[r²SCAN] Pt4Cu3 [R3]: formation energy per atom = -0.13 eV per atom
[r2SCAN+rVV10] RbLuZnTe2S [Cmcm]: formation energy per atom = -1.38 eV per atom
[r2SCAN+rVV10] AgAsSe2 [P3m1, No. 156]: formation energy per atom = -0.02 eV per atom [experimental value: AgAsSe2 (phase not stated): formation enthalpy = -54.4 kJ/mol (298 K, EMF)]
[r2SCAN+rVV10] CuFrPaSe3 [Cmcm, No. 63]: formation energy per atom = -1.36 eV per atom
[r2SCAN+rVV10] Cs3LaTb2Te6 [C2/m, No. 12]: formation energy per atom = -1.70 eV per atom
[r2SCAN+rVV10] BaPd2BiSb [P21/m]: formation energy per atom = -0.81 eV per atom
[r²SCAN] B2O5Zn2 [P-1, No. 2]: formation energy per atom = -2.16 eV per atom
[r2SCAN+rVV10] CdCl8IrNa2 [P2/m, No. 10]: formation energy per atom = -1.31 eV per atom